Compound; Symmetry; Case; Theory; Density of electronic states g(E) within roughly 0.4 eV on either side of the Fermi level [states/eV per atom]
WC-type zirconium monotelluride; -; substitutional scandium impurity at the zirconium site, 1 out of 18; DFT-HSE06; 0.177
NbGe₂ (niobium digermanide); P3₂12; substitutional silver impurity at the germanium site, 1 out of 18; DFT-PBEsol; 0.345
Pt₃Au; Pm3̄m; -; DFT (LDA); 1.150
Zr₃B₄; Immm; neutral interstitial carbon atom, 35-atom simulation cell; DFT-r2SCAN; 0.313